PBEsol + non-self-consistent spin-orbit coupling on rescaled r²SCAN geometries run on OsAl in Pm-3m (remark: not checked against measurements) finished: bulk ballistic conductance per area at 300 K (along [010]) = 1.21 ×10¹⁵ S/m²
PBEsol on rescaled r²SCAN geometries run on Ti in P6_3/mmc (remark: not checked against measurements) finished: bulk ballistic conductance per area at 300 K (along [1-210]) = 0.653 ×10¹⁵ S/m²
RPBE on rescaled r²SCAN geometries run on Mo3Al in Pm-3n (remark: not checked against measurements) finished: bulk ballistic conductance per area at 300 K (along [1-10]) = 0.489 ×10¹⁵ S/m²
PBEsol on rescaled r²SCAN geometries run on TaC in Fm-3m (remark: not checked against measurements) finished: bulk ballistic conductance per area at 300 K (along [110]) = 1.08 ×10¹⁵ S/m²